Simulation summary

Calculations on a slab cut parallel to the (010) plane of CaInBr₃ (thickness ≈ 14 Å, Ag substituted for the outermost In) with r²SCAN yield an ionization potential of 6.34 eV. With r2SCAN+SOC, we obtain for ordered Ir₄CuAl₂.₅Ga₀.₅ (Amm2) (remark: doubtful: it includes the strain energy of another functional's geometry) an Ir₄CuGa₃–Ir₄CuAl₃ mixing energy (I4/mmm endmembers as reference) of 2.753 meV atom⁻¹. Calculations on Sc₄AlInN₆ (Cmmm) with HSE yield an arithmetic mean of the Voigt and Reuss shear moduli of 155.5 GPa, a Young's modulus E in the Hill approximation of 375.9 GPa, a Poisson's ratio ν_H in the Hill approximation of 0.209, a longitudinal wave speed c_L in a polycrystal of 9.133 km/s, an aggregate shear-wave velocity V_S of 5.540 km/s and a θ_D from elastic constants of 817.5 K. Calculations on In substituting for V in Hf2VTe6 (P-1) (1 in 4) with HSE yield a density of states within about 0.4 eV of the Fermi energy of 0.261 states/eV per atom, a spin polarization ratio near the Fermi energy of 9.52 %, a total magnetic moment per cell of 5.255 Bohr magnetons and a largest atomic spin magnetic moment of 2.091 Bohr magnetons. Calculations on Li₃RuO₄ (P2/c) with PBEsol+DMFT yield a largest lasting magnetic moment of any d shell in the paramagnetic regime of 2.301 Bohr magnetons and a max. d-shell μ_inst of 2.624 Bohr magnetons. Calculations on a slab cut parallel to the (010) plane of Ca₂VO₄ (approximately 14 Å thick, indexed in the unit cell of the ordered structure) with LDA (remark: doubtful: the gap is so narrow that the bands may be crossed or inverted) yield a computed energy gap of 0.13 eV. Calculations on Au₈InSn₂ (C2/m) with vdW-DF yield a density of states within about 0.4 eV of the Fermi energy of 0.320 states/eV per atom. With GGA-PBEsol, we obtain for a strontium-for-barium substitution (6-fold site) in Ba₂Ca₂PBiO (I4mm) (1 out of 10) a ΔE_sub of -0.03 eV. With HSE12, we obtain for Mg4NiZn (Fmmm) a density of states within about 0.4 eV of the Fermi energy of 0.302 states/eV per atom. With HSE, we obtain for a fluorine-for-oxygen substitution in FeC₆N₆H₈O₂ (C2/m) (1 out of 4) a computed energy gap between occupied and unoccupied states of 0.653 eV, a total magnetic moment per cell of 7 Bohr magnetons and a largest atomic spin magnetic moment of 3.634 Bohr magnetons. With PET-MAD-S 1.6 (machine-learned potential), we obtain for ordered Hf₀.₄Zr₀.₆N (I4/mmm) an arithmetic mean of the Voigt and Reuss shear moduli of 131.8 GPa, a Young's modulus E in the Hill approximation of 328.2 GPa, a C11 of 380.6 GPa, a C12 of 188.6 GPa, a C13 of 76.32 GPa and a C33 of 492.6 GPa. Calculations on the (010) face of Ca₃Ir₂Ge₄ (C2/m) (film thickness 6.4 Å) with optB88-vdW (remark: doubtful: it includes the strain energy of another functional's geometry) yield an E_surf of 1.11 J/m². With LDA, we obtain for a 2D sheet of MoTe₂ (P6̄m2) (thickness of 4 layers) a conduction-band effective mass of 0.56 m_0. Calculations on the (110) face of TiPt₂Al (P4/mmm) (film thickness 4.0 Å) with HISS+SOC yield a density of states within about 0.2 eV of the Fermi energy of 0.470 states/eV per atom. Calculations on the (100) face of CaPt₃Si (I4mm) (film thickness 4.0 Å) with GGA-PBEsol (remark: doubtful) yield a work function φ of 4.37 eV. With rVV10, we obtain for an iodine-for-tellurium substitution (site 2 of 3) in Cd₃SeTe₂ (P4̄m2) (1 out of 8) (remark: doubtful: it includes the strain energy of another functional's geometry) a ΔE_sub of 0.19 eV.